DFT results

With RPBE on r2SCAN geometries, we obtain for Co replacing Ti in Ti2CN (No. 141) (an ordered alloy) (remark: not checked against measurements) an E_sol(Co), μ_Co = E_bulk(Co), μ_Ti = E_bulk(Ti) of 4.27 eV. With PBEsol on r2SCAN geometries, we obtain for an interstitial Pt atom in titanium nitride (TiN) (No. 225) (remark: not checked against measurements; it pushes an atom of N off its site) a Pt defect formation energy (reference: elemental bulk Pt) of 11.05 eV. Calculations on Co replacing C in vanadium aluminum carbide (V2AlC) (No. 194) with r2SCAN meta-GGA (remark: not checked against measurements) yield a Co impurity formation energy, referenced to bulk Co and diamond of 4.76 eV. Calculations on an extra Cu atom in amorphous SiO2 with one OH group to six Si (charge +2, Fermi level at mid-gap, mean over cells' lowest sites) with DD-PBE0 on r2SCAN geometries (remark: not checked against measurements; the glass is a bond-switching model) yield a solution energy with a gas-phase Cu atom as reference of -1.00 eV. With r2SCAN meta-GGA, we obtain for an extra Al atom in densified amorphous SiO2 (charge +3, Fermi level at mid-gap, mean over cells' lowest sites) (remark: not checked against measurements; the glass is a bond-switching model) a formation energy in the Al-rich limit (bulk Al reference) of 3.11 eV and a solution energy with a gas-phase Al atom as reference of -0.48 eV. Calculations on Pb interstitial in a-InGaZnO4 (charge +4, Fermi level at mid-gap, mean over cells' lowest sites) with DD-PBE0 on r2SCAN geometries (remark: not checked against measurements; a learned potential made the glass) yield a solution energy with a gas-phase Pb atom as reference of -3.93 eV. With RPBE on r2SCAN geometries, we obtain for an interstitial Ru atom in tantalum aluminum carbide (Ta2AlC) (No. 194) (remark: not checked against measurements) a Ru defect formation energy (reference: elemental bulk Ru) of 1.36 eV. With RPBE on r2SCAN geometries, we obtain for Li replacing Ti in titanium tantalum nitride (TiTaN2) (No. 141) (an ordered alloy) (remark: not checked against measurements) an E_sol(Li), μ_Li = E_bulk(Li), μ_Ti = E_bulk(Ti) of 0.08 eV. Calculations on one Kr atom in amorphous Si2N2O network (at one cell's lowest site, centred 3.21 Å from the nearest atom of the undisturbed glass, closest contact Kr to O 3.26 Å) with r2SCAN+rVV10 (remark: not checked against measurements; a learned potential made the glass) yield an E_sol (vs. free gas, < 0 if bound) of -0.32 eV and an E_sol(with ZPE) − E_sol(without ZPE) of 0.01 eV. Calculations on Zn replacing Si in titanium silicide (Ti5Si3) (No. 193) (rich limits set by the pure elements or spontaneous vacancies, ignoring other compounds) with RPBE on r2SCAN geometries (remark: not checked against measurements) yield an E_sol(Zn), Ti-rich, μ_Zn = E_bulk(Zn) of -0.20 eV and an E_sol(Zn), Si-rich, μ_Zn = E_bulk(Zn) of 1.80 eV. Calculations on one additional Al atom in an amorphous SiOₓ network with x = 1.75 (charge 0, mean over cells' lowest sites) with r2SCAN+rVV10 on r2SCAN geometries (remark: not checked against measurements; the glass is a bond-switching model) yield a formation energy in the Al-rich limit (bulk Al reference) of 1.95 eV and a solution energy with a gas-phase Al atom as reference of -1.79 eV. With r2SCAN meta-GGA, we obtain for interstitial F in Ta2N (P-31m) (most stable site, F next to 4 Ta and 3 N, F taken from F2 gas) (remark: not checked against measurements) a solution energy without ZPE correction of -0.44 eV and a solution energy E_sol including zero-point energy of -0.38 eV. Calculations on F at a vacancy trap on the Si sublattice of ruthenium silicide (RuSi) (No. 221) (F next to 8 Ru and 6 Si, including the vacancy's formation, F taken from F2 gas, removed Si referred to the pure element) with PBEsol on rescaled r2SCAN geometries (remark: not checked against measurements) yield a solution energy without ZPE correction of 0.41 eV and an impurity solution energy after r2SCAN zero-point correction of 0.42 eV. Calculations on Al replacing N in niobium nitride (NbN) (No. 187) (rich limits set by the pure elements or spontaneous vacancies, ignoring other compounds) with optB86b-vdW on r2SCAN geometries (remark: not checked against measurements) yield an E_sol(Al), Nb-rich, μ_Al = E_bulk(Al) of 6.05 eV and an E_sol(Al), N-rich, μ_Al = E_bulk(Al) of 8.72 eV. Calculations on atomic Ga incorporated interstitially in a-C:H ([H] = 36 at.%) (charge +1, Fermi level at mid-gap, mean over cells' lowest sites) with HSE06 on r2SCAN geometries (remark: not checked against measurements; the glass is a bond-switching model; the glass settled further in some cells) yield a solution energy with a gas-phase Ga atom as reference of 0.13 eV. Calculations on Cl at a vacancy trap on the Al sublattice of Sc-Al compound ScAl (No. 221) (Cl next to 1 Al and 4 Sc, including the vacancy's formation, Cl taken from Cl2 gas, removed Al referred to the pure element) with PBEsol on rescaled r2SCAN geometries (remark: not checked against measurements) yield a solution energy without ZPE correction of 0.18 eV and an impurity solution energy after r2SCAN zero-point correction of 0.21 eV. With PBEsol on r2SCAN geometries, we obtain for one excess Cu atom in organosilicate low-k dielectric (SiCOH) with 1/4 of bridges as CH2 (charge +1, Fermi level at mid-gap, mean over cells' lowest sites) (remark: not checked against measurements; the glass is a bond-switching model) a formation energy in the Cu-rich limit (bulk Cu reference) of 2.64 eV and a solution energy with a gas-phase Cu atom as reference of -1.43 eV. With PBE0-D3(BJ) on r2SCAN+rVV10 geometries, we obtain for one H2 molecule in a-SiC:H with 42 at.% H (modeled as Si40C44H60) (at one cell's lowest site, centred 2.3 Å from the nearest atom of the undisturbed glass, closest contact H to H 2.07 Å) (remark: not checked against measurements; the glass is a bond-switching model) an E_sol (vs. free gas, < 0 if bound) of -0.14 eV. With PBEsol on rescaled r2SCAN geometries, we obtain for H at a vacancy trap on the N sublattice of titanium nitride (Ti2N) (No. 136) (H next to 6 Ti, including the vacancy's formation, H taken from H2 gas, removed N referred to the pure element) (remark: not checked against measurements) a solution energy without ZPE correction of 3.70 eV and an impurity solution energy after r2SCAN zero-point correction of 3.74 eV. With RPBE on r2SCAN geometries, we obtain for Ru replacing Si in tungsten silicide (WSi2) (No. 139) (rich limits set by the pure elements or spontaneous vacancies, ignoring other compounds) (remark: not checked against measurements; may not be converged with the cell's size) an E_sol(Ru), W-rich, μ_Ru = E_bulk(Ru) of 2.37 eV and an E_sol(Ru), Si-rich, μ_Ru = E_bulk(Ru) of 2.82 eV. With r2SCAN meta-GGA, we obtain for Cu interstitial in a-Ti47N33O20 (relaxed from the largest voids, mean over sites) (remark: not checked against measurements; a learned potential made the glass; the glass settled further at some sites) a formation energy in the Cu-rich limit (bulk Cu reference) of 1.61 eV. With r2SCAN meta-GGA, we obtain for a-SiO2 of ordinary density, built by bond switching, containing one interstitial In atom (charge 0, mean over cells' lowest sites) (remark: not checked against measurements; the glass is a bond-switching model) a formation energy in the In-rich limit (bulk In reference) of 2.12 eV and a solution energy with a gas-phase In atom as reference of -0.28 eV. Calculations on an interstitial Mo atom in nickel silicide (NiSi) (No. 62) with optB86b-vdW on r2SCAN geometries (remark: not checked against measurements; it pushes an atom of Ni off its site) yield a Mo defect formation energy (reference: elemental bulk Mo) of 2.00 eV. Calculations on Cu interstitial in a-LaAlO3 (charge +2, Fermi level at mid-gap, mean over cells' lowest sites) with r2SCAN meta-GGA (remark: not checked against measurements; a learned potential made the glass) yield a formation energy in the Cu-rich limit (bulk Cu reference) of 1.73 eV and a solution energy with a gas-phase Cu atom as reference of -2.16 eV.